Task: estimate the SevenNet-0 (machine-learned potential) result for Mg4MoW3N8 [Imm2].
Answer: G_Hill 56.33 GPa, VRH Young's modulus 157.1 GPa, highest Gamma-point phonon wavenumber of the calculated cell 783.0 1/cm, ΔH_mix relative to MgMoN2 (P63/mmc) and MgWN2 (P63/mmc) -1.095 meV atom⁻¹, ν_VRH 0.395 and vL (polycrystal) 5.997 km/s